First-principles data

| compound | symmetry | system | theory | remark | isotropic ²⁹Si hyperfine coupling a [MHz] | axial ²⁹Si hyperfine coupling b (A∥ = a + 2b) [MHz] |
|---|---|---|---|---|---|---|
| 4H-silicon carbide | P63mc, hexagonal | palladium substitutional on silicon, 4H polytype, charge -2, spin 1, on the hexagonal site of Si, about C3v symmetry, nucleus: Si with 4 C at 1.83 to 1.90 Å, 3.07 Å from the atom with the most spin, mean of 6 alike | PBEsol on HSE06 geometries | the ground state is unsure; the isotropic part lacks core polarization | -1.44 | -0.26 |